Simulation summary

At the scalar-relativistic r2SCAN level, the lutetium–rhenium neutral-atom pair in isolation (different orbitals for different spins, lowest state found) shows an expectation value of the total spin-squared operator S² at r = 0.9 Å of 0.00, an expectation value of the total spin-squared operator S² at r = 1 Å of 0.00, an expectation value of the total spin-squared operator S² at r = 1.1 Å of 0.00, an expectation value of the total spin-squared operator S² at r = 1.2 Å of 0.00, an expectation value of the total spin-squared operator S² at r = 1.3 Å of 0.00 and an expectation value of the total spin-squared operator S² at r = 1.4 Å of 0.00.